Computed values

low-density amorphous structure of InGaZnO₄ at 5.53 grams per cubic centimetre, In atom (neighbours O at 2.13, 2.17, 2.17, 2.21 and 2.35 Å; nearest metal Zn at 3.06 Å; 2.86 Å from the defect) at interstitial H (charge +1; as a hydroxyl; nearest metals In at 2.6 Å, In at 2.6 Å, In at 2.7 Å, Ga at 2.8 Å and Ga at 2.8 Å) by r²SCAN (remark: not checked against measurements; a learned potential made the glass; includes a lasting rearrangement of the glass; without the cell's charged background, about 0.2 eV higher per unit of positive charge; with the core hole its sign may differ) → initial-state In 1s binding energy relative to the average for indium in the defect-free film 0.83 eV, In 1s binding energy shift without final-state effects, relative to the same atom in the absence of the defect 0.43 eV